Computed values

[r2SCAN molecular dynamics] a-InGaZnO4 dosed with 3.4 HBr per nm², starting from the bare surface, recoil ejection of Br from the surface, T = 0 K, cell area A = 1.16 nm², E_recoil = 4.614 eV, outward and ⊥ surface, outermost Br bound to 1 surface In, single trajectory (remark: the fragment may still share charge with the slab where its flight was stopped; a learned potential made the glass): vertical rise Δz of Br at 155.8 fs = 3.51 angstrom